DFT results

r²SCAN predicts that P at the Σ7 [0001] symmetric tilt grain boundary with (21-30) boundary plane in hcp Ru (substitutional solute on the Ru site, 1.64 atoms nm⁻²) (remark: the solute changed the boundary's structure) has a nearest-neighbor P-Ru distance (shortest) of 2.31 Å, a Bader-analysis charge state of the phosphorus solute (negative = electrons gained) of -0.31 e and a GB expansion along the plane normal, referenced to the clean GB of -0.11 Å.
r²SCAN gives P substituting for Al at the Σ9 (221)[1-10] symmetric tilt grain boundary in CsCl-type RuAl (1.25 solute atoms per nm²) a nearest-neighbor P-Ru distance (shortest) of 2.22 Å, a Bader-analysis charge state of the phosphorus solute (negative = electrons gained) of -0.44 e and a GB expansion along the plane normal, referenced to the clean GB of -0.01 Å.